{"formula": "hexagonal WMo2Ti3Se12", "sg": "P-62m", "xc": "LDA+SOC", "remark": "doubtful: it includes the strain energy of another functional's geometry", "TiMoSe4–TiWSe4 mixing energy (P-6m2 endmembers as reference) [meV per atom]": -0.912}